Simulation summary

monoclinic hafnium dioxide (space group P21/c, #14), tin–yttrium defect pair (Sn(Hf)–Y(Hf)), charge 0, spin 1/2, about C1 symmetry, nucleus: O with 3 Hf at 2.16 to 2.20 Å and 1 O at 2.23 Å, with the most spin / r²SCAN on HSE06 geometries / ¹⁷O C_Q: -8.63 MHz / net spin within the atom's Voronoi cell: 0.543 electrons